Calculated properties

| compound | space group | case | measured | functional | specific surface energy [J/m²] |
|---|---|---|---|---|---|
| (0001)-oriented rhombohedral Hf$_{2}$PSe$_{2}$ surface | R$\bar{3}$m, #166 | - | - | r2SCAN+rVV10 | 0.18 |
| (11$\bar{2}$0)-oriented hexagonal PtAs surface | P6$_{3}$/mmc, #194 | - | - | r2SCAN | 0.63 |
| Ag3SiTe4 | I-42m | (110) surface | - | r2SCAN | 0.31 |
| PrNi2Si2 | I4/mmm | (105) surface, no spin | - | r2SCAN | 1.53 |
| wurtzite GaP | P63mc | (10-10) surface | GaP (F-43m): surface energy = 0.94 J/m² ((110) face, fracture energy, fracture experiments) | r2SCAN+rVV10 | 0.92 |
| (010)-oriented orthorhombic Nb$_{15}$SiB$_{16}$ surface | Cmm2, #35 | - | - | r2SCAN | 3.00 |
| (11$\bar{2}$0)-oriented rhombohedral YSb$_{3}$Te$_{6}$ surface | R3m, #160 | - | - | r2SCAN+rVV10 | 0.60 |
| Sr2GdRuO6 | P21/c | (111) surface | - | r2SCAN | 1.19 |